amorphous InGaZnO4, O atom (bonded to 2 In, 1 Ga and 1 Zn; to 1 In, 1 Ga and 1 Zn without the defect; 3.54 Å from the defect) at interstitial H (charge -1; as a hydroxyl; nearest metals Ga at 2.4 Å, In at 2.5 Å, In at 2.7 Å, In at 2.9 Å and In at 3.1 Å); LAK on r²SCAN geometries (remark: such values missed their lab check; a learned potential made the glass; metals trap two of the electrons, and in HSE06 such forms are almost never as stable as charge +1; includes a lasting rearrangement of the glass; the sign means little, as η is near 1); nuclear quadrupole coupling constant C_Q of ¹⁷O -2.94 MHz